GaN/SiO$_{2}$ heterostructure formed on the polar surfaces of GaN, N atom (bonded to 4 Ga at 1.94 to 2.05 Å; 2.0 Å from the defect's centre; 1.2 Å into the GaN from the interface at the Ga face (0001) of GaN) at a Ga dangling bond (backed by three N) (charge 0; spin moment 1 μB; 0.6 Å into the GaN from the interface at the Ga face (0001) of GaN) in a stack | r²SCAN ΔSCF on HSE06 geometries (remark: atoms' shifts narrowly missed their lab check; one small model of the interface; the mean of any spin-split line) | core-level N 1s binding-energy shift (relative to the same atom without the defect) -0.06 eV